Simulation summary

C13H12F3NO2 in P21 by r2SCAN+rVV10 -> mean Bader basin volume (C) 8.9 Å³, mean Bader basin volume (H) 6.2 Å³, mean Bader basin volume (O) 16.0 Å³, mean Bader basin volume (N) 16.3 Å³, mean Bader basin volume (F) 15.1 Å³
Ni7AlSi2 in I4/mmm by DFT-r2SCAN -> resistivity times mean free path along worst axis 19.6 ×10⁻¹⁶ Ω m²
IrPd2Al2 in Cmmm by DFT-r2SCAN (remark: elastically unstable) -> elastic constant (C44) -63.8 GPa, elastic constant (C55) 87.4 GPa, elastic constant (C66) 73.7 GPa
O6PtRuSr2 in C2/m by DFT-r2SCAN -> magnetisation 0.17 T, spin polarisation at Fermi level 99 %
Ag2AuCu2Zn2 in C2/m by DFT-r2SCAN -> elastic constant (C46) -0.2 GPa
K2NiO6Rh2 in C2/m by r2SCAN+U -> effective density of valence states at 300 K 2.3e+20 per cm³, distance to the next valence band of its spin 0.04 eV, distance to the valence top of the other spin 0.35 eV
C3NTa6 in R3 by DFT-r2SCAN -> field gradient Vzz (N) 0.00 ×10²¹ V/m²
Ca2Ir4Ga3Ge in P-4m2 by DFT-r2SCAN -> electrons per atom (filled shells, Ir 5d) 8.2, band centre from the Fermi level (filled shells, Ir 5d) -2.57 eV, electrons per atom (filled shells, Ga 4s) 1.3, band centre from the Fermi level (filled shells, Ga 4s) -7.09 eV, electrons per atom (filled shells, Ga 4p) 2.3, band centre from the Fermi level (filled shells, Ga 4p) -3.43 eV